Computed values

CuZrSe2 [P-3m1]
functional: DFT-r2SCAN
volume: 19 Å³ per atom

rhombohedral La6BiSe12 [R-3]
functional: HISS
volume: 31 Å³ per atom

cubic TaV4W [F-43m]
functional: r2SCAN+SOC
volume: 14 Å³ per atom

monoclinic Sr2Ag2Se3 [C2/m]
functional: DFT-r2SCAN
volume: 26 Å³ per atom

monoclinic ordered Li0.2K0.4Rb0.4F [C2/m]
functional: DFT-r2SCAN
volume: 18 Å³ per atom

Ba2PdAgC [P4/mmm]
functional: MACE-MPA-0 (machine-learned potential)
volume: 29 Å³ per atom

tetragonal CaHfZrIr2 [I-4m2]
functional: MS1
volume: 22 Å³ per atom

tetragonal Ni2CuIn [I4/mmm]
functional: HSE12
volume: 13 Å³ per atom